1. adsorbed Ta(HCl)(NH2)Cl species on the N-terminated (10-11) facet of ε-phase TaN: rev-vdW-DF2 (remark: some starts fell apart, so it may be short-lived) longest intra-adsorbate N-H bond length 1.03 Å
2. Ti(NH3)I3/TiN(100) with mixed N/Ti termination: rev-vdW-DF2 longest intra-adsorbate N-H bond length 1.04 Å